| crystal | system | method | remark | strain energy relative to the stress-free cell [meV per formula unit] | mean in-plane stress (positive if tensile) [GPa] |
|---|---|---|---|---|---|
| Al-substituted rutile TiO$_{2}$ (16-f.u. supercell, 2 Al_Ti, 1 oxygen vacancy) | most stable candidate in the search, -1% biaxially strained (100) layer with monoclinic Cm symmetry | DFT-PBEsol | not checked against measurements; the rutile cell can't hold a distortion that may lower it | 5.7 | -3.0 |